With PBEsol, we obtain for Ir on C's site in 4H-SiC (space group P63mc) (4H polytype, quasi-cubic (k) C site, charge +1) (remark: from a small supercell, whose images affect the defect strongly) an on-site IFC of Ir (softest axis) of 27.7 eV/Å², an intermediate principal on-site spring constant k_mid of iridium of 27.7 eV/Å² and a largest eigenvalue of the on-site force-constant matrix of Ir of 28.2 eV/Å².

With r2SCAN, we obtain for Ir_Al in wurtzite AlN (space group P63mc, no. 186) (defect charge of +2) an on-site IFC of Ir (softest axis) of 16.1 eV/Å², an intermediate principal on-site spring constant k_mid of iridium of 31.6 eV/Å² and a largest eigenvalue of the on-site force-constant matrix of Ir of 31.6 eV/Å².